According to GGA-PBEsol, SnZn6Y2 (P-3m1) has a D(E) averaged from about 0.2 eV below to about 0.2 eV above E_F of 0.616 states/eV per atom.
According to GGA-PBEsol, stannite Cu2ZnSiTe4 (I-42m) (+0.75% uniaxial strain along [110]) has an E_strained − E_unstrained of 0.320 meV/atom and a stress along the uniaxial loading direction (positive for tension) of 0.525 GPa.
At the MACE-MPA-0 (machine-learned potential) level, ordered Mg0.5Cd0.25Zn0.25S (Amm2) shows a heat of formation of -1.06 eV atom⁻¹.
At the DFT-LDA level, Pd2HfSi2 (I4/mmm) shows a heat of formation of -0.77 eV atom⁻¹.
At the HSE level, Al2ScYGe2 (Pm) shows a volume of 19.1 Å^3/atom.
According to r²SCAN, SnCdPbS3 (P3m1) (biaxially strained by -1.5% in the (0001) plane) (remark: without LO-TO splitting) has a maximum zone-center phonon frequency (no LO-TO splitting) of 255 cm^-1.
According to HSE, ordered Sc3Si0.5Ge0.5C (Fm-3m) has a D(E) averaged from about 0.4 eV below to about 0.4 eV above E_F of 0.374 states/eV per atom, a G_VRH of 96.47 GPa, a modulus of elasticity (Hill average) of 226.3 GPa, a maximum phonon frequency at Γ (simulation cell) of 591.1 cm^-1, an enthalpy of mixing ΔH_mix from the Pm-3m end members Sc3SiC and Sc3GeC of 0.094 meV/atom and a Voigt-Reuss-Hill Poisson ratio ν_VRH of 0.173.
At the HSE level, SbGa3Se4Te2 (Cm) shows a calculated minimum direct band gap of 1.849 eV.
At the HSE level, Al3P2Sb (I-4m2) shows a calculated minimum direct band gap of 1.851 eV.
According to GGA-PBEsol, Ga3RhY2 (Cm) has an average of the 10 shortest interatomic distances from the Rh site of 2.878 Å.
According to rSCAN, SnRe3Ge2 (P6/mmm) (remark: doubtful: it includes the strain energy of another functional's geometry) has a heat of formation of 0.39 eV atom⁻¹.
According to SOGGA11, Mo5Ti (C2/m) has a D(E) averaged from about 0.2 eV below to about 0.2 eV above E_F of 0.568 states/eV per atom.
According to PBEsol+D3, LiSb3O4Cl2 (Amm2) has a volume of 16.1 Å^3/atom.
According to MS0, AgNi2Pt3 (P4/mmm) has a D(E) averaged from about 0.2 eV below to about 0.2 eV above E_F of 0.650 states/eV per atom, a spin polarisation in the vicinity of the Fermi level of -43.45 % and a highest spin magnetic moment among all atomic sites of 1.103 Bohr magnetons.
At the HSE06+D3 level, H (P63/mmc) (at 4 GPa) (remark: doubtful: two programs disagree under rVV10) shows a length of lattice vector a of 2.669 Å, a c-axis lattice parameter of 4.229 Å and a ΔV/V of -39.02 %.
According to GGA-PBEsol, Al5As3Bi2 (R3m) has a softest optical mode frequency at q = 0 (negative if unstable) of 27.82 cm^-1.
According to GGA-PBEsol, NbGa3 (I4/mmm) has an in-plane ρ_0 × λ (⊥ c) of 49.04 10⁻¹⁶ Ω m² and a c-axis resistivity scaling figure of merit (ρ_0λ) of 36.24 10⁻¹⁶ Ω m².
According to SevenNet-0 (machine-learned potential), ZnMg2O3 (Immm) has a heat of formation of -2.27 eV atom⁻¹.
According to MVS, Ni3PtO6 (R3) (biaxially strained by +2% in the (0001) plane) has a calculated minimum direct band gap of 0.592 eV.
At the GGA-PBEsol level, Sc6As2PS3 (C2/m) shows a heat of formation of -1.77 eV atom⁻¹.
At the WC level, Hf2WAu (Cmmm) shows a D(E) averaged from about 0.4 eV below to about 0.4 eV above E_F of 0.772 states/eV per atom.
According to DD-r²SCANH, SnSiO4 (I-4) (+1.5% biaxial strain in the (001) plane) has a calculated E_gap of 7.80 eV.
According to HSE, Ga3PN2 (Cmc21) (lattice parameters set to Ga3AsN2 values) has a calculated minimum direct band gap of 2.608 eV.
At the GGA-PBEsol level, Au2SbTe (Amm2) shows a density of 11.38 g/cc, a nearest-neighbor distance averaged over all atoms of 2.733 Å, a length of lattice vector a of 4.513 Å, a unit-cell parameter b of 5.598 Å, a c-axis lattice parameter of 7.426 Å and an average of the 7 shortest interatomic distances from the Au site of 2.843 Å.
At the WC level, Pd2CoCr (P4/mmm) shows a D(E) averaged from about 0.2 eV below to about 0.2 eV above E_F of 1.778 states/eV per atom, a ⟨v_F⟩ of 2.199 10⁵ m/s, a spin polarisation in the vicinity of the Fermi level of -2.34 % and a highest spin magnetic moment among all atomic sites of 2.836 Bohr magnetons.
According to GGA-PBEsol, NbTi2Si3 (P-6m2) (lattice parameters set to Ti2NbAl3 values) has a D(E) averaged from about 0.2 eV below to about 0.2 eV above E_F of 0.489 states/eV per atom, a direction-averaged Drude plasma frequency of 5.349 eV, a Drude ħω_p (ab-plane component) of 6.255 eV, a ħω_p,c of 2.756 eV, a mean ρ_0 × λ over crystal directions of 11.69 10⁻¹⁶ Ω m² and an in-plane ρ_0 × λ (⊥ c) of 8.622 10⁻¹⁶ Ω m².
At the r²SCAN+rVV10 level, Y2PtNi (P4/mmm) shows a D(E) averaged from about 0.2 eV below to about 0.2 eV above E_F of 0.601 states/eV per atom, a direction-averaged Drude plasma frequency of 6.351 eV, a Drude ħω_p (ab-plane component) of 6.403 eV, a ħω_p,c of 6.247 eV, a mean ρ_0 × λ over crystal directions of 8.944 10⁻¹⁶ Ω m² and an in-plane ρ_0 × λ (⊥ c) of 8.743 10⁻¹⁶ Ω m².
At the PET-OMAD-S (machine-learned potential) level, RbCl2 (C2/m) shows a softest optical mode frequency at q = 0 (negative if unstable) of 29.87 cm^-1.
At the GW (G0W0@HSE06) level, CuAu-ordered AlCuSe2 (P-4m2) (uniaxially strained by -1.6% along [110]) (remark: doubtful: the cell may not be fully relaxed) shows a calculated minimum direct band gap of 2.385 eV. In experiments on unstrained AlCuSe2 (chalcopyrite, I-42d), the band gap is 2.71 eV.
At the HSE level, ZrMg2N2 (P-3m1) (uniaxially strained by -1% along [0001]) (remark: without LO-TO splitting) shows a maximum zone-center phonon frequency (no LO-TO splitting) of 527 cm^-1.
According to AM05, Nb2SrCa3O9 (P-3m1) (remark: doubtful) has a directionally averaged hole effective mass (harmonic mean) of 1.901 mₑ.
According to HSE, InAl5As3P3 (P3m1) (-1% biaxial strain in the (0001) plane) has a volume of 22.2 Å^3/atom.